Computed values

According to r2SCAN + Boltzmann transport with a constant mean free path, La5Cu4P4O4Cl2 (I4/mmm) (r2SCAN structure) (remark: this method missed its lab check; a component's sign depends on the scattering that is assumed; may not be converged; so anisotropic that a polycrystal's value can lie far from the mean; numerically unsure, as it hardly conducts in one direction) has an initial slope dρ_H/dB of the ordinary Hall resistivity for B ∥ a at 295 K (negative if electron-like) of 73.0 ×10⁻¹⁰ m³/C, an initial slope dρ_H/dB of the ordinary Hall resistivity at 295 K for B ∥ c (negative if electron-like) of 8.48 ×10⁻¹⁰ m³/C and an ordinary Hall effect (OHE) coefficient averaged over orientations at 295 K (weak field, negative for electrons) of 51.5 ×10⁻¹⁰ m³/C.